Relaxed structures from a DFT study of perovskite SrHfO3 with 1 C for Hf in 8 formula units; stress-free

They can include metastable forms, forms that only their symmetry keeps from distorting, and reference structures, such as a clean host or a free molecule. Many lattices were held, and may come from another functional. Learned potentials proposed many of the starting structures, and made any amorphous part.

A crystal, started in the perovskite structure (1 C, 7 Hf, 24 O and 8 Sr atoms), loosely relaxed in PBEsol with the lattice free:
40
Lattice="8.1289 -0.0213 0.0251 -0.021 8.1497 -0.064 0.025 -0.064 8.1428" pbc="T T T"
O 5.969 1.693 0.046
O 5.692 6.356 0.011
Sr 3.945 0.098 0.138
O 2.201 5.548 0.053
Sr 8.093 8.1 0.067
O 2.392 2.235 0.224
O 8.078 5.743 1.815
O 0.013 2.328 1.855
O 5.727 3.993 1.884
O 1.717 8.089 1.897
Hf 5.994 6.064 2.011
Hf 6.104 1.94 2.11
Hf 2.044 2.016 2.07
Hf 2.027 6.027 2.078
O 6.473 8.075 2.184
O 4.006 6.42 2.374
O 4.067 1.68 2.549
O 2.213 4.009 2.56
Sr 8.07 4.128 3.808
Sr 4.181 3.923 4.039
O 6.533 2.185 4.12
O 6.301 5.787 4.089
O 1.68 6.213 4.144
Sr 7.976 7.928 4.134
Sr 3.804 0.037 4.44
O 1.578 1.749 4.454
C 1.168 2.326 5.542
O 4.214 2.196 5.834
O 1.497 3.546 5.805
O 5.955 8.015 5.801
O 4.029 5.503 5.912
Hf 6.08 1.93 6.109
Hf 2.024 6.01 6.177
Hf 6.07 5.954 6.156
O 0.287 1.718 6.284
O 6.415 3.938 6.472
O 8.112 6.161 6.479
O 2.388 7.841 6.454
Sr 4.122 3.829 7.939
Sr 0.161 3.9 8.106

A crystal, started in the perovskite structure (1 C, 7 Hf, 24 O and 8 Sr atoms), relaxed in PBEsol with the lattice free:
40
Lattice="8.1239 -0.0739 -0.0629 -0.0739 8.157 0.0484 -0.063 0.0485 8.1264" pbc="T T T"
Sr 7.899 -0.061 -0.005
O 6.615 2.221 -0.033
O 5.837 5.773 -0.001
Sr 7.88 4.338 0.086
O 5.758 -0.031 1.614
O 4.046 2.227 1.57
O 1.683 4.045 1.659
O 8.046 6.322 1.767
Hf 2.019 2.049 2.036
Hf 6.086 1.992 1.955
Hf 1.983 6.077 2.048
Hf 5.969 6.116 2.076
O 2.223 8.129 2.157
O -0.006 1.691 2.293
O 6.331 4.041 2.266
O 3.981 5.755 2.405
O 2.275 2.312 3.897
Sr 4.086 0.044 4.009
O 5.888 1.817 4.034
Sr 0.09 3.829 4.059
Sr 4.08 3.877 4.14
O 1.613 5.75 4.082
O 6.197 6.577 4.071
Sr 0.163 8.153 4.188
O 6.443 4.084 5.763
O 2.304 7.991 5.754
O 3.973 5.621 5.882
O 0.249 1.885 5.988
Hf 6.012 2.085 6.118
Hf 5.998 6.099 6.058
Hf 1.965 6.162 6.085
O 5.864 0.008 6.357
O 4.163 2.386 6.423
O -0.072 6.397 6.45
O 1.477 3.691 6.503
C 1.138 2.468 6.741
O 1.567 1.854 7.8
Sr 3.796 0.27 7.888
Sr 3.834 4.183 8.087
O 2.261 6.237 8.123

A crystal, started in the perovskite structure (1 C, 7 Hf, 24 O and 8 Sr atoms), relaxed in r2SCAN+rVV10 with the lattice free:
40
Lattice="8.1264 -0.0623 -0.0616 -0.0623 8.158 0.0476 -0.0615 0.0476 8.135" pbc="T T T"
Sr 7.935 -0.049 -0.006
O 6.589 2.232 -0.034
O 5.846 5.79 -0.001
Sr 7.896 4.339 0.088
O 5.764 -0.023 1.627
O 4.051 2.233 1.594
O 1.694 4.046 1.683
O 8.058 6.328 1.78
Hf 2.021 2.048 2.037
Hf 6.092 1.998 1.959
Hf 1.992 6.081 2.051
Hf 5.979 6.126 2.078
O 2.234 8.133 2.127
O -0.002 1.693 2.262
O 6.33 4.049 2.266
O 3.991 5.765 2.392
O 2.264 2.275 3.905
Sr 4.069 0.069 4.035
O 5.935 1.814 4.039
Sr 0.084 3.849 4.061
Sr 4.064 3.888 4.142
O 1.645 5.757 4.088
O 6.208 6.563 4.075
Sr 0.152 8.177 4.202
O 6.441 4.09 5.779
O 2.289 8 5.79
O 3.982 5.646 5.892
O 0.259 1.903 6.015
Hf 6.018 2.091 6.122
Hf 6.008 6.106 6.066
Hf 1.97 6.163 6.094
O 5.886 0.014 6.354
O 4.163 2.374 6.395
O -0.064 6.38 6.448
O 1.503 3.701 6.486
C 1.16 2.487 6.743
O 1.59 1.894 7.808
Sr 3.809 0.254 7.907
Sr 3.852 4.175 8.094
O 2.253 6.223 8.133

A crystal, started in the perovskite structure (1 C, 7 Hf, 24 O and 8 Sr atoms), relaxed in LDA with the lattice free:
40
Lattice="8.0443 -0.078 -0.0599 -0.0779 8.0813 0.0468 -0.0599 0.047 8.0486" pbc="T T T"
Sr 7.825 -0.054 -0.005
O 6.57 2.206 -0.033
O 5.757 5.702 0.001
Sr 7.799 4.306 0.08
O 5.68 -0.035 1.578
O 4.007 2.219 1.556
O 1.649 4.004 1.641
O 7.961 6.273 1.739
Hf 6.027 1.968 1.934
Hf 1.998 2.024 2.011
Hf 1.958 6.018 2.033
Hf 5.905 6.058 2.059
O 2.219 8.052 2.132
O -0.006 1.646 2.264
O 6.28 4.001 2.256
O 3.936 5.685 2.412
O 2.241 2.283 3.87
Sr 4.052 0.03 3.973
O 5.838 1.786 3.996
Sr 0.095 3.774 4.017
O 1.563 5.701 4.044
O 6.137 6.546 4.033
Sr 4.049 3.818 4.1
Sr 0.169 8.082 4.158
O 6.389 4.043 5.696
O 2.277 7.918 5.703
O 3.928 5.555 5.811
O 0.254 1.867 5.929
Hf 5.932 6.039 5.999
Hf 1.938 6.092 6.027
Hf 5.958 2.059 6.061
O 5.801 0.004 6.314
O 4.116 2.365 6.361
O 1.47 3.669 6.436
O -0.078 6.341 6.409
C 1.14 2.449 6.672
O 1.571 1.844 7.726
Sr 3.749 0.266 7.814
Sr 3.783 4.14 8.006
O 2.25 6.173 8.048
